Computed values

Within r2SCAN with HSE06 band edges, a substitutional Ti impurity at the Ta site in rhombohedral NbTa<sub>3</sub>Li<sub>4</sub>O<sub>12</sub> (R3, No. 146) (Wyckoff position 3a (0, 0, 0.89)) is found to have a unpaired electrons (charge -1) of 0.00. Within HSE06 + SOC, HgGeSe (C2/m) is found to have a undoped Seebeck coefficient (second, 600 K) of -2 μV/K. cubic TbZn(110) on top of orthorhombic tin monosulfide (100) was studied in r2SCAN+rVV10 with HSE06 band edges (remark: this method failed a lab check: a barrier's change between two metals on one substrate; 4f levels left out), where its electron barrier equals 0.16 eV. Within r2SCAN+rVV10, Tl2AuAsSe4 (C2) is found to have a field gradient Vzz (Au) of -34.5 ×10²¹ V/m², a field gradient's asymmetry (Au) of 0.12, a quadrupole coupling size (Au) of 456 MHz and a highest NQR line (Au) of 229 MHz. tetragonal Zn<sub>2</sub>La<sub>3</sub>Ca (P4/mmm, No. 123) was studied in r²SCAN, where its quadrupole coupling size (Zn) equals 1.20 MHz and its highest NQR line (Zn) equals 0.361 MHz. Within r²SCAN, cubic Ni<sub>2</sub>CoMg<sub>3</sub> (Fd-3m, No. 227) is found to have a site moments (Ni) of 0.42 μB. Within r²SCAN, rhombohedral CoRb<sub>2</sub>Te<sub>3</sub>O<sub>12</sub> (R-3m, No. 166) is found to have a nearest neighbours (Co–O) of 1.86 Å, a nearest neighbours (Te–O) of 1.88 Å and a nearest neighbours (Rb–O) of 3.00 Å. An O-site vacancy in monoclinic calcium magnesium tungstate (Ca<sub>2</sub>MgWO<sub>6</sub>) (P2<sub>1</sub>/c, No. 14) (4e site (0.26, 0.72, 0.45)) was studied in DD-RSH-CAM (remark: further charges may be stable), where its transition level below conduction band (+1/0) equals 1.31 eV. The Mössbauer hyperfine parameters of 197Au in orthorhombic AuPd<sub>5</sub>Ti<sub>6</sub> (Immm, No. 71) was studied in r²SCAN, where its quadrupole splitting (Au) equals -1.21 mm/s, its field gradient Vzz (Au) equals -11.4 ×10²¹ V/m² and its field gradient's asymmetry (Au) equals 0.01. Within r²SCAN, orthorhombic PtNiMo (Imm2, No. 44) is found to have a field gradient Vzz (Mo) of 1.17 ×10²¹ V/m², a field gradient's asymmetry (Mo) of 0.17, a quadrupole coupling size (Mo) of 0.624 MHz and a highest NQR line (Mo) of 0.186 MHz. tetragonal Al<sub>2</sub>Ir<sub>2</sub>Mn<sub>2</sub>TaHf (P-4m2, No. 115) was studied in r²SCAN, where its field gradient Vzz (Ir) equals 1.31 ×10²¹ V/m², its field gradient's asymmetry (Ir) equals 0.56, its quadrupole coupling size (Ir) equals 25.8 MHz and its highest NQR line (Ir) equals 13.6 MHz. orthorhombic PtZr<sub>4</sub>C<sub>2</sub> (Cmcm, No. 63) was studied in r²SCAN, where its field gradient Vzz (Pt) equals -35.8 ×10²¹ V/m², its field gradient's asymmetry (Pt) equals 0.80 and its field gradient's asymmetry (C) equals 0.24.